DFT results

| crystal | case | method | remark | total intrinsic atomic orbital charge on the outer waters [e] |
|---|---|---|---|---|
| aqueous [Ru(C3H4N2)(OH)(H2O)4]⁺ | octahedral, singlet, ligand bound by 1 ring N, protonated at ring N; ligand, in any protonation state: pyrazole | ωB97M-V/SMD//B3LYP-D4 with 12 explicit outer waters | - | 0.13 |
| aqueous [TaF7]²⁻ | capped trigonal prismatic, singlet | ωB97M-V/SMD//B3LYP-D4 with 12 explicit outer waters | - | -0.35 |
| aqueous [MoF(OH)3(H2O)2] | octahedral, triplet | ωB97M-V/SMD//B3LYP-D4 with 12 explicit outer waters | - | 0.04 |
| [Al(C2H4NO2)2(H2O)2]⁺ in aqueous solution | octahedral, singlet, ligand bound by 2 amine N and 2 carboxyl O; ligand, in any protonation state: glycinate | ωB97M-V/SMD//B3LYP-D4 with 12 explicit outer waters | - | 0.35 |
| aqueous [Ni(HPO4)(H2O)5] | octahedral, triplet, ligand bound by 1 phosphoryl O, protonated at phosphoryl O; ligand, in any protonation state: phosphate | ωB97M-V/SMD//B3LYP-D4 with 12 explicit outer waters | - | 0.04 |
| VF(H2O)5²⁺ (aq) | octahedral, triplet | ωB97M-V/SMD//B3LYP-D4 with 12 explicit outer waters | - | 0.81 |
| [Ce(HO2)3(H2O)4]⁺ in aqueous solution | roughly bicapped square antiprismatic, singlet, ligand bound by 3 O and 3 OH, protonated at coordinated O ×3; ligand, in any protonation state: peroxide | ωB97M-V/SMD//B3LYP-D4 with 12 explicit outer waters | - | 0.32 |
| uncharged aqueous species [TaF3(OH)2(H2O)] | octahedral, singlet | ωB97M-V/SMD//B3LYP-D4 with 12 explicit outer waters | - | 0.28 |
| uncharged aqueous species [Ti(C2O4)(OH)2(H2O)2] | octahedral, singlet, ligand bound by 2 carboxyl O; ligand, in any protonation state: oxalate | ωB97M-V/SMD//B3LYP-D4 with 12 explicit outer waters | - | 0.25 |
| [Cu(CH3S)(H2O)4]⁺ in aqueous solution | square pyramidal, doublet, ligand bound by 1 thiol S; ligand, in any protonation state: methanethiolate | ωB97M-V/SMD//B3LYP-D4 with 12 explicit outer waters | a structure keeps a stray imaginary mode | 0.36 |
| Fe(C6H5O)(H2O)5²⁺ (aq) | octahedral, sextet, ligand bound by 1 phenolic O; ligand, in any protonation state: phenolate | ωB97M-V/SMD//B3LYP-D4 with 12 explicit outer waters | a ligand is largely a radical, so the oxidation state is only formal | 0.66 |
| [MoO2Cl2(OH)(H2O)]− in water | octahedral, singlet | ωB97M-V/SMD//B3LYP-D4 with 12 explicit outer waters | - | -0.05 |